Formula	Symmetry	Method	Hole mass (harmonic mean over directions) [m_e]	Highest zone-centre vibration of the computed cell [cm⁻¹]	Energy of mixing from In2GaN3 and In2AlN3 in the Pm structure [meV/atom]
In₄AlGaN₆	Pm	r2SCAN	0.206	682.6	0.945